DFT results

Within rev-vdW-DF2, NH3* → NH2* + H* on Ir(111) already carrying 7.8 × 10¹⁴ CO/cm² (A = 1.03 nm²) (remark: this method missed its lab check on clean surfaces' barriers; the layer rearranges into a higher form than its reference, and a lower one may exist) is found to have an activation barrier from the adsorbed reactant of 1.39 eV, a reverse activation barrier from the separately adsorbed products of 1.01 eV, an energy of the transition state relative to the gas-phase reactant of 0.48 eV and an energy of the transition state less that on the clean surface, both relative to the gas of 0.46 eV. HCHO(ad) → CH2(ad) + O(ad) on EtCp/Rh(111) (EtCp precoverage 1.9 × 10¹⁴ cm⁻²) (A = 1.57 nm²) was studied in RPBE//rev-vdW-DF2, where its activation barrier from the adsorbed reactant equals 0.70 eV and its reverse activation barrier from the separately adsorbed products equals 1.43 eV.